compound & symmetry & case & method & remark & result & experimental value \\
\hline
TaNb$_2$Mo$_3$ & Cmmm & - & r2SCAN & - & volume 16.7 Å³ per atom & - \\
HfSn$_2$ & Cmcm & under biaxial strain of -2.25% in the (001) plane & MACE-MPA-0 (machine-learned potential) & without LO-TO splitting & highest zone-center phonon frequency 180 cm⁻¹ & - \\
WInO$_4$ & Cmmm & - & LDA & - & volume 11.8 Å³ per atom & - \\
MnCuFe2Pt2Ni6 & I4mm & - & r2SCAN & - & bulk modulus 185 GPa & - \\
BaAu$_2$SiSe$_2$Te$_2$ & C2 & in the BaAg$_2$SiSe$_2$Te$_2$ lattice & r2SCAN & - & calculated smallest direct gap 0.598 eV & - \\
Pb$_4$SnSe$_2$Te$_3$ & R3m & - & PBEsol & doubtful: the gap is so narrow that the bands may be inverted & hole mass (harmonic mean over directions) 0.109 m_e & - \\
SrLa$_2$O$_4$ & Cmcm & - & r2SCAN & - & formation energy -3.41 eV per atom & - \\
Pd$_5$Cu & P$\bar{6}$2m & - & WC & doubtful & density of states within about 0.2 eV of the Fermi level 1.903 states/eV per atom & - \\
alpha-As$_2$Te$_3$ & - & under biaxial strain of -1% in the (001) plane & HSE06+D3 & - & calculated smallest direct gap 0.876 eV; energy relative to the unstrained cell 1.176 meV/atom; mean in-plane stress, positive in tension -0.647 GPa & unstrained As2Te3 (monoclinic, C2/m): band gap 1.0 eV (0 K) \\
Sc$_2$TiInN & P4/mmm & - & r2SCAN & doubtful: the cell and its end members may not have kept one structure & energy of mixing from Ti3InN and Sc3InN in the Pm-3m structure 30.67 meV/atom & - \\
TaRuAs & F$\bar{4}$3m & - & r2SCAN & - & lattice constant a 5.934 Å; density 11.35 g/cm³; mean distance to the nearest neighbour 2.570 Å & - \\
NbRu$_3$ & P6$_3$/mmc & in the VRu$_3$ lattice & HSE06 & - & calculated band gap 0.00 eV & unstrained NbRu3 (phase not stated): band gap 0 eV (a metal, no gap) \\
Ti$_3$MoWAl & I4/mmm & - & PET-MAD-S 1.6 (machine-learned potential) & - & formation energy -0.20 eV per atom & - \\
In$_2$AlGa$_3$As$_4$P$_2$ & Cm & - & r2SCAN & - & hole mass (harmonic mean over directions) 0.156 m_e; energy of mixing from InAl2As2P and InGa2As2P in the P3m1 structure -2.469 meV/atom & - \\
Y$_6$Si$_3$Te$_2$S & C2/m & - & PBEsol & - & bulk modulus 75 GPa & - \\
WSi & P2$_1$3 & - & rev-vdW-DF2 & - & volume 14.5 Å³ per atom & - \\